First-principles data

Q: What does HISS + one-dimensional multiphonon theory with HSE06 coupling give for interstitial Ga in InGaZnO4 in P2/m (with its cations ordered, net spin 0 μB at charge +3 and 1 μB at charge +2, in a metastable form at charge +3) (remark: the same atoms are lower as another defect; one charge is never the lowest (negative U); from an extrapolated curve; near or past the s-wave limit, so it only shows fast capture; such values missed their lab check badly, and real capture can be far faster)?
A: The direct nonradiative multiphonon electron capture cross section at T = 300 K, initial charge state +3 is 4.7e-12 cm².

Q: What does r²SCAN + one-dimensional multiphonon theory with HSE06 coupling give for the Au interstitial in 4H-CSi (spin state with total moment 1 μB for defect charge +2 and 0 μB for defect charge +1, metastable form of the defect at charge +1) (remark: depends on where the coupling is taken; such values missed their lab check badly, and real capture can be far faster)?
A: The direct non-radiative multiphonon capture cross-section for holes at 300 K, defect initially in charge state +1 is 1.6e-17 cm².

Q: What does r²SCAN + one-dimensional multiphonon theory with HSE06 coupling give for the C interstitial in monoclinic HfO2 in #14 (N↑ − N↓ equivalent to 1 μB at q = +1 and 0 μB at q = 0) (remark: near or past the s-wave limit, so it only shows fast capture; such values missed their lab check badly, and real capture can be far faster)?
A: The direct nonradiative multiphonon electron capture cross section at T = 300 K, initial charge state +1 is 4.3e-14 cm².

Q: What does DD-r²SCAN + one-dimensional multiphonon theory with HSE06 coupling give for a Ge vacancy defect in zinc blende GeSi (ordered compound, not a random alloy, M_tot(q = 0) = 0 μB, M_tot(q = -1) = 1 μB) (remark: the same atoms are lower as another defect; the spin is unsure; from an extrapolated curve; such values missed their lab check badly, and real capture can be far faster)?
A: The direct nonradiative multiphonon electron capture cross section at T = 300 K, initial charge state 0 is 1.3e-19 cm².

Q: What does DD-r²SCAN + one-dimensional multiphonon theory with HSE06 coupling give for the W interstitial in GaN (spin state with total moment 1 μB for defect charge +3 and 2 μB for defect charge +2, metastable form of the defect at charge +3) (remark: the carrier changes its orbital on the way; other routes probably dominate; depends on where the coupling is taken; such values missed their lab check badly, and real capture can be far faster)?
A: The direct nonradiative multiphonon electron capture cross section at T = 300 K, initial charge state +3 is 1.2e-23 cm².

Task: estimate the HISS + one-dimensional multiphonon theory with HSE06 coupling result for substitutional Te adjacent to substitutional Au in Si (N↑ − N↓ equivalent to 2 μB at q = +1 and 1 μB at q = 0) (remark: the spin is unsure; from an extrapolated curve; such values missed their lab check badly, and real capture can be far faster).
Answer: direct non-radiative multiphonon capture cross-section for holes at 300 K, defect initially in charge state 0 1.8e-18 cm²

Q: What does DD-r²SCAN + one-dimensional multiphonon theory with HSE06 coupling give for the C interstitial in monoclinic Ga2O3 (spin state with total moment 1 μB for defect charge +3 and 0 μB for defect charge +2, metastable form of the defect at charge +2) (remark: one charge is never the lowest (negative U); a lower electronic state was found; one vibration describes it poorly; near or past the s-wave limit, so it only shows fast capture; such values missed their lab check badly, and real capture can be far faster)?
A: The direct nonradiative multiphonon electron capture cross section at T = 300 K, initial charge state +3 is 4.4e-12 cm².

Q: What does HSE06 + one-dimensional multiphonon theory give for Te on O's site in monoclinic ZrO2 in P21/c (on the O site with 3 Zr neighbours at a mean 2.09 Å, net spin 0 μB at charge 0 and 1 μB at charge -1) (remark: from an extrapolated curve; near or past the s-wave limit, so it only shows fast capture; such values missed their lab check badly, and real capture can be far faster)?
A: The direct nonradiative multiphonon electron capture cross section at T = 300 K, initial charge state 0 is 2.4e-14 cm², the direct nonradiative multiphonon electron capture cross section at T = 150 K, initial charge state 0 is 3.3e-14 cm², the direct nonradiative multiphonon electron capture cross section at T = 450 K, initial charge state 0 is 2.1e-14 cm², the nonradiative electron capture coefficient at 300 K, direct multiphonon emission, for a center initially in charge state 0 is 1.6e-07 cm³/s and the activation energy of the electron capture cross-section near 300 K, charge state 0 is -0.01 eV.